r2SCAN meta-GGA predicts that Ti2Ga2N (space group Cm, No. 8) has a ΔH_f of -1.04 eV atom⁻¹.
r2SCAN+DMFT at 600 K gives Ag4Cu5O10 (space group C2/m, No. 12) a magnetic-ion contribution to the states at the poorer edge of the DMFT gap (0 if there is no gap or a wide band sets it) of 0.00 %.
r2SCAN meta-GGA predicts that CaFeIn (space group Pnma, No. 62) has a net spin moment of 0.00 μ_B/atom.
HSE06 hybrid DFT gives GaAl2V3O12 (space group P-1, No. 2) a mean atomic volume of 12.0 A^3/atom.